Simulation summary

α-cristobalite SiO2(101) surface with 4.9 single silanol groups per nm², band of the bend of OH bonded to Si (mixed with the Si-O stretch of OH bonded to Si; 2 modes per cell) at the reacting site before the step O-HfBr3* + NH3 → O-HfBr2(NH2)* + HBr (earlier: HfBr4 binds at O-H and loses Br as HBr), 1.6 nm² surface cell / PBEsol (remark: not checked against measurements) / IR intensity per cell with the field normal to the surface 130 km/mol